Calculated properties

MACE-MPA-0 (machine-learned potential) run on WNi7 (space group P-6m2) finished: single-crystal elastic constant C44 = 71.06 GPa, Poisson's ratio from the Hill-averaged bulk and shear moduli = 0.327, longitudinal acoustic velocity (polycrystalline average) = 5.633 km s⁻¹, polycrystalline transverse sound velocity = 2.858 km s⁻¹, θD^el = 423.1 K
MACE-MPA-0 (machine-learned potential) run on Cr5Au3 (space group P4/mmm) finished: single-crystal elastic constant C44 = 85.45 GPa, Poisson's ratio from the Hill-averaged bulk and shear moduli = 0.319, longitudinal acoustic velocity (polycrystalline average) = 3.967 km s⁻¹, polycrystalline transverse sound velocity = 2.045 km s⁻¹, θD^el = 271.4 K
SevenNet-l3i5 (machine-learned potential) run on Zr2VCr2N5 (space group R3m) finished: single-crystal elastic constant C44 = 101.6 GPa, Poisson's ratio from the Hill-averaged bulk and shear moduli = 0.378, longitudinal acoustic velocity (polycrystalline average) = 7.377 km s⁻¹, polycrystalline transverse sound velocity = 3.271 km s⁻¹, θD^el = 509.3 K
PET-OMAD-S (machine-learned potential) run on In6AlSb7 (space group R3m) finished: single-crystal elastic constant C44 = 18.72 GPa, Poisson's ratio from the Hill-averaged bulk and shear moduli = 0.290, Vickers hardness predicted by an empirical model = 3.216 GPa, longitudinal acoustic velocity (polycrystalline average) = 3.618 km s⁻¹, polycrystalline transverse sound velocity = 1.967 km s⁻¹, θD^el = 202.1 K
PET-OMAD-S (machine-learned potential) run on NbTe (space group P63/mmc) finished: single-crystal elastic constant C44 = 134.5 GPa, Poisson's ratio from the Hill-averaged bulk and shear moduli = 0.275, longitudinal acoustic velocity (polycrystalline average) = 4.921 km s⁻¹, polycrystalline transverse sound velocity = 2.740 km s⁻¹, θD^el = 329.4 K
PET-OMat-S (machine-learned potential) run on NaZn2AlSe4 (space group I-42m) finished: single-crystal elastic constant C44 = 22.80 GPa, Poisson's ratio from the Hill-averaged bulk and shear moduli = 0.345, longitudinal acoustic velocity (polycrystalline average) = 4.052 km s⁻¹, polycrystalline transverse sound velocity = 1.970 km s⁻¹, θD^el = 224.1 K
PET-OMat-S (machine-learned potential) run on Sr2Pd3ZnGa4 (space group P-4m2) finished: single-crystal elastic constant C44 = 16.54 GPa, Poisson's ratio from the Hill-averaged bulk and shear moduli = 0.406, longitudinal acoustic velocity (polycrystalline average) = 3.632 km s⁻¹, polycrystalline transverse sound velocity = 1.446 km s⁻¹, θD^el = 177.7 K
SevenNet-0 (machine-learned potential) run on Ba2ScAgO4 (space group P4/mmm) finished: single-crystal elastic constant C44 = 14.19 GPa, Poisson's ratio from the Hill-averaged bulk and shear moduli = 0.315, longitudinal acoustic velocity (polycrystalline average) = 4.640 km s⁻¹, polycrystalline transverse sound velocity = 2.411 km s⁻¹, θD^el = 303.4 K